DFT results

Compound	Space group	Theory	Remark	N(E) within ~0.2 eV of E_F [states/eV per atom]	Spin polarisation near the Fermi level [%]	Largest on-site spin moment [μ_B]
BaMn2NP	Cmcm	GGA-PBEsol	not the ground state	0.762	-26.16	1.301